Simulation summary

Formula, Space group, Case, Method, Remark, Result, experiment
CO2, Pa-3, -, r2SCAN+rVV10, -, shear modulus G 6 GPa; modulus of elasticity in tension 16 GPa, "Young's modulus 13.12 GPa (solid, 80 K)"
MgSc4(SH)2S6, "Imm2, no. 44", -, "derived from HSE06, and from the study of doping limits (r2SCAN, against HSE06's band edges)", -, energy difference between the n-type and p-type doping limits 0.38 eV, -
Ir3Si2, "P-3m1, no. 164", -, r²SCAN, -, bulk modulus B0 264 GPa, -
GdSc22CrTe12Se24, "Pm, no. 6", -, r2SCAN+rVV10, the magnetic order is undecided, maximum atomic magnetic moment μ_max 6.97 μ_B; energy of the lowest non-ferromagnetic order relative to the ferromagnetic state -1 meV per magnetic atom, -
BaGe2O5, "C2/m, no. 12", -, r²SCAN, -, net magnetization 0.00 μB/atom, -
Hf4MoGe3, I4/mcm, (310) surface, r²SCAN, -, surface energy γ 2.10 J m⁻², -
RhCu7Al6, R3m, -, r²SCAN, -, shear modulus G 52 GPa; modulus of elasticity in tension 140 GPa, -
Ge2S3F, "R3, no. 146", -, r2SCAN+rVV10, -, atomic volume 21.3 Å^3/atom, -
TiAl2Si(001), "I-4m2, no. 119", -, r²SCAN, -, surface energy γ 1.79 J m⁻², -
BaPbTe2, I41/amd, -, HSE06, -, calculated Eg (direct) 2.13 eV; calculated electronic band gap Eg with SOC included 1.21 eV, -
In27Bi25O, "P1, no. 1", -, r2SCAN+rVV10, -, atomic volume 30.1 Å^3/atom, -
La4MgNi, F-43m, "(511) surface, no spin", r²SCAN, -, surface energy γ 0.87 J m⁻², -